Simulation summary

According to r²SCAN-D4//ωB97X-D3(BJ), gaseous SiPhF3 (name: trifluoro(phenyl)silane) (remark: not checked against measurements) has a vertical ionization potential of 9.68 eV and an adiabatic ionization energy (AIE) of 9.37 eV. According to ωB97M-V//ωB97X-D3(BJ), gaseous Ta(NtBu)H2 (name: (tert-butylimido)dihydridotantalum) (remark: not checked against measurements) has a vertical ionization potential of 7.36 eV and an adiabatic ionization energy (AIE) of 6.99 eV. According to r²SCAN-D4//ωB97X-D3(BJ), gaseous As(SH)2 (name: bis(sulfanyl)arsenic) (remark: not checked against measurements) has a vertical ionization potential of 7.51 eV, an adiabatic ionization energy (AIE) of 7.41 eV, a vertical EA of 0.86 eV, an adiabatic electron affinity (AEA) of 1.66 eV and an anion VDE of 1.94 eV. According to ωB97M-V//ωB97X-D3(BJ), gaseous SnH(SiH3) (name: hydrido(silyl)tin) (remark: not checked against measurements) has a vertical ionization potential of 8.39 eV, an IP_ad (cation rearranges during geometry optimization) of 7.34 eV, a vertical EA of 1.45 eV, an adiabatic electron affinity (AEA) of 1.56 eV and an anion VDE of 1.61 eV. According to ωB97M-V//ωB97X-D3(BJ), gaseous In(Me-amd) (name: (N,N'-dimethylacetamidinato)indium) (remark: not checked against measurements) has a vertical ionization potential of 7.33 eV and an adiabatic ionization energy (AIE) of 7.01 eV. According to r²SCAN-D4//ωB97X-D3(BJ), gaseous Pt(CO)2(OH2) (name: aquadicarbonylplatinum) (remark: not checked against measurements) has a vertical ionization potential of 8.91 eV, a vertical EA of 0.56 eV, an EA_ad (anion is a loosely bound fragment complex) of 1.40 eV and a vertical detachment energy of the anion (weakly bound fragments) of 1.60 eV. At the CCSD(T)//ωB97X-D3(BJ) level, gaseous GeBr3 (name: tribromogermyl radical) (remark: not checked against measurements) shows a vertical ionization potential of 9.01 eV, an adiabatic ionization energy (AIE) of 8.06 eV, a vertical EA of 3.05 eV, an adiabatic electron affinity (AEA) of 3.86 eV and an anion VDE of 4.41 eV. According to r²SCAN-D4//ωB97X-D3(BJ), gaseous ClF3 (name: chlorine trifluoride) (remark: not checked against measurements) has a vertical ionization potential of 12.21 eV, an adiabatic ionization energy (AIE) of 12.08 eV, a vertical EA of 1.11 eV, an adiabatic electron affinity (AEA) of 3.69 eV and an anion VDE of 5.12 eV. At the ωB97M-V//ωB97X-D3(BJ) level, gaseous ZnCl(OH) (name: chloro(hydroxo)zinc) (remark: not checked against measurements) shows a vertical ionization potential of 11.33 eV, an adiabatic ionization energy (AIE) of 11.09 eV, an adiabatic electron affinity (AEA) of 0.67 eV and an anion VDE of 2.08 eV. At the ωB97M-V//ωB97X-D3(BJ) level, gaseous In(NH2)2 (name: diamidoindium) (remark: not checked against measurements) shows a vertical ionization potential of 7.71 eV, an adiabatic ionization energy (AIE) of 6.63 eV, a vertical EA of 1.37 eV, an adiabatic electron affinity (AEA) of 1.81 eV and an anion VDE of 2.09 eV. At the r²SCAN-D4//ωB97X-D3(BJ) level, gaseous AlCl(OH)2 (name: chlorodihydroxoaluminium) (remark: not checked against measurements) shows a vertical ionization potential of 11.13 eV, an adiabatic ionization energy (AIE) of 10.76 eV, an adiabatic electron affinity (AEA) of 0.57 eV and an anion VDE of 1.87 eV. According to r²SCAN-D4//ωB97X-D3(BJ), gaseous Cu(allyl)2 (name: bis(allyl)copper) (remark: not checked against measurements) has a vertical ionization potential of 6.21 eV, an adiabatic ionization energy (AIE) of 5.76 eV, a vertical EA of 0.48 eV, an adiabatic electron affinity (AEA) for forming the rearranged anion of 1.54 eV and a vertical detachment energy (VDE) of the structurally rearranged anion of 2.50 eV. At the r²SCAN-D4//ωB97X-D3(BJ) level, gaseous MoCpMe(CO) (name: carbonyl(cyclopentadienyl)(methyl)molybdenum) (remark: not checked against measurements; a ground state's spin is unsure) shows a vertical ionization potential of 6.99 eV, an adiabatic ionization energy (AIE) of 6.29 eV, a vertical EA of 1.01 eV and an adiabatic electron affinity (AEA) of 1.23 eV. According to r²SCAN-D4//ωB97X-D3(BJ), gaseous Si2H5Cl (name: chlorodisilane) (remark: this method's mean absolute error is over its lab check's limit) has a vertical ionization potential of 10.09 eV and an adiabatic electron affinity (AEA) of 0.35 eV. At the PBE0-D3(BJ)//ωB97X-D3(BJ) level, gaseous Mo(NtBu)F2 (name: (tert-butylimido)difluoromolybdenum) (remark: not checked against measurements) shows a vertical ionization potential of 8.38 eV, an adiabatic ionization energy (AIE) of 7.84 eV, a vertical EA of 1.01 eV, an adiabatic electron affinity (AEA) of 1.09 eV and an anion VDE of 1.15 eV. According to B2GP-PLYP-D3(BJ)//ωB97X-D3(BJ), gaseous Zr(NCO)4 (name: tetrakis(isocyanato)zirconium) (remark: not checked against measurements) has a vertical ionization potential of 11.02 eV, an adiabatic ionization energy (AIE) of 10.65 eV, a vertical EA of 1.05 eV, an adiabatic electron affinity (AEA) of 1.65 eV and an anion VDE of 2.46 eV. At the B2GP-PLYP-D3(BJ)//ωB97X-D3(BJ) level, gaseous GeBr (name: bromogermylidyne radical) (remark: not checked against measurements) shows a vertical ionization potential of 7.35 eV, an adiabatic ionization energy (AIE) of 7.26 eV, a vertical EA of 1.15 eV, an adiabatic electron affinity (AEA) of 1.32 eV and an anion VDE of 1.46 eV. According to B2GP-PLYP-D3(BJ)//ωB97X-D3(BJ), gaseous Mg(O2CH) (name: (formato)magnesium) (remark: not checked against measurements) has a vertical ionization potential of 7.14 eV, an adiabatic ionization energy (AIE) of 7.01 eV, a vertical EA of 0.78 eV, an adiabatic electron affinity (AEA) of 0.95 eV and an anion VDE of 1.13 eV. At the B2GP-PLYP-D3(BJ)//ωB97X-D3(BJ) level, gaseous InCl3(CO) (name: carbonyltrichloroindium) (remark: not checked against measurements) shows a vertical ionization potential of 11.53 eV, an adiabatic ionization energy (AIE) of 10.58 eV and a vertical EA of 0.57 eV. At the B2GP-PLYP-D3(BJ)//ωB97X-D3(BJ) level, gaseous SbH2(NHMe) (name: dihydrido(methylamido)antimony) (remark: not checked against measurements) shows a vertical ionization potential of 8.88 eV and an adiabatic ionization energy (AIE) of 8.06 eV. According to B2GP-PLYP-D3(BJ)//ωB97X-D3(BJ), gaseous Os(OH) (name: hydroxoosmium) (remark: not checked against measurements; includes a large, rough spin-orbit shift) has a vertical ionization potential of 8.42 eV. According to PBE0-D3(BJ)//ωB97X-D3(BJ), gaseous GaMe2 (name: dimethylgallium) (remark: not checked against measurements) has a vertical ionization potential of 7.01 eV, an adiabatic ionization energy (AIE) of 5.91 eV, a vertical EA of 0.50 eV, an adiabatic electron affinity (AEA) of 0.88 eV and an anion VDE of 1.17 eV. At the ωB97M-V//ωB97X-D3(BJ) level, gaseous BHI2 (name: diiodoborane) shows a vertical ionization potential of 9.57 eV. At the B2GP-PLYP-D3(BJ)//ωB97X-D3(BJ) level, gaseous WF2Cl3 (name: trichlorodifluorotungsten) (remark: not checked against measurements) shows a vertical ionization potential of 8.92 eV, an adiabatic ionization energy (AIE) of 8.50 eV, a vertical EA of 2.58 eV, an adiabatic electron affinity (AEA) of 2.98 eV and an anion VDE of 3.35 eV. At the B2GP-PLYP-D3(BJ)//ωB97X-D3(BJ) level, gaseous VMe4 (name: tetramethylvanadium) (remark: not checked against measurements) shows a vertical ionization potential of 7.00 eV, an adiabatic ionization energy (AIE) of 6.83 eV, a vertical EA of 0.96 eV and an adiabatic electron affinity (AEA) of 1.43 eV. At the ωB97M-V//ωB97X-D3(BJ) level, gaseous GeCl4(py) (name: tetrachloro(pyridine)germanium) (remark: not checked against measurements) shows a vertical ionization potential of 10.25 eV, a vertical EA of 0.27 eV, an EA_ad (anion is a loosely bound fragment complex) of 2.10 eV and a vertical detachment energy of the anion (weakly bound fragments) of 3.88 eV. According to ωB97M-V//ωB97X-D3(BJ), gaseous Si(SiCl3)Cl (name: chloro(trichlorosilyl)silicon) has a vertical ionization potential of 8.94 eV and an adiabatic ionization energy (AIE) of 8.48 eV. According to ωB97M-V//ωB97X-D3(BJ), gaseous Ir(MeCp)(chd) (name: (1,3-cyclohexadiene)(methylcyclopentadienyl)iridium) (remark: not checked against measurements) has a vertical ionization potential of 7.17 eV and an adiabatic ionization energy (AIE) of 6.64 eV. According to PBE0-D3(BJ)//ωB97X-D3(BJ), gaseous ZrCp(OH) (name: (cyclopentadienyl)(hydroxo)zirconium) (remark: not checked against measurements) has a vertical ionization potential of 5.82 eV, an adiabatic ionization energy (AIE) of 5.78 eV and a vertical EA of 0.30 eV. At the CCSD(T)//ωB97X-D3(BJ) level, gaseous GeH3(OiPr) (name: isopropoxygermane) (remark: not checked against measurements) shows a vertical ionization potential of 9.94 eV and an adiabatic ionization energy (AIE) of 9.40 eV. According to ωB97M-V//ωB97X-D3(BJ), gaseous Si(NMe2)2(OMe) (name: bis(dimethylamido)(methoxo)silicon) (remark: not checked against measurements) has a vertical ionization potential of 6.68 eV, an adiabatic ionization energy (AIE) of 5.18 eV, a vertical EA of 0.35 eV, an adiabatic electron affinity (AEA) of 1.20 eV and an anion VDE of 2.04 eV. According to B2GP-PLYP-D3(BJ)//ωB97X-D3(BJ), gaseous C4H2 (name: butadiyne) has a vertical ionization potential of 10.22 eV and an adiabatic ionization energy (AIE) of 10.04 eV.